Calculated properties

| Formula | Symmetry | Case | Method | Remark | ⁹¹Zr Fermi contact term A<sub>iso</sub> [MHz] |
|---|---|---|---|---|---|
| HfZrO4 | Pc | W on Hf's site, polar orthorhombic phase, Hf and Zr in alternate (001) planes, charge -1, spin 3/2, about C1 symmetry, nucleus: Zr with 7 O at 2.05 to 2.29 Å, 3.42 Å from the atom with the most spin | PBEsol on HSE06 geometries | hardly checked against measurements for such a metal; the isotropic part is numerically unsure by about 3 MHz; the isotropic part lacks core polarization | -4.75 |
| α-quartz silicon(IV) oxide | - | Zr<sub>Si</sub>–Zr<sub>Si</sub> complex, charge -1, spin 1/2, about C1 symmetry, nucleus: Zr with 4 O at 1.93 to 1.97 Å, part of the defect, 3.06 Å from the atom with the most spin | DD-PBE0 on HSE06 geometries | hardly checked against measurements for such a metal; a lower, rearranged state exists; much of the isotropic part may be the PAW potential's error; the isotropic part is numerically unsure by about 3 MHz; the orbital term is left out, and may be large; the isotropic part lacks core polarization | -79.7 |
| m-zirconium(IV) oxide | - | Mg<sub>Zr</sub>–C<sub>O</sub> complex, charge 0, spin 1, on the O site with 3 Zr at a mean 2.09 Å, about C1 symmetry, nucleus: Zr with 6 O at 2.11 to 2.20 Å and 1 C at 2.36 Å, 2.36 Å from the atom with the most spin | HSE06 | the isotropic part is numerically unsure by about 3 MHz; the isotropic part lacks core polarization | -32.5 |
| ZrSiO<sub>4</sub> (zirconium(IV) silicate) | I4<sub>1</sub>/amd | P<sub>Si</sub>–N<sub>O</sub> complex, charge +1, spin 1/2, about Cs symmetry, nucleus: Zr with 7 O at 2.09 to 2.30 Å and 1 N at 2.26 Å, 2.26 Å from the atom with the most spin | HSE06 | the isotropic part is numerically unsure by about 3 MHz; the isotropic part lacks core polarization | 12.0 |
| α-aluminum(III) oxide | - | Zr<sub>Al</sub>–C<sub>Al</sub> complex, charge -1, spin 1/2, about C1 symmetry, nucleus: Zr with 7 O at 1.91 to 2.82 Å and 1 C at 2.24 Å, part of the defect, 2.24 Å from the atom with the most spin | r2SCAN on HSE06 geometries | this charge is never the stable one; the isotropic part is numerically unsure by about 3 MHz; the isotropic part lacks core polarization; in a test radical the isotropic part was over 25% off the all-electron value | -17.1 |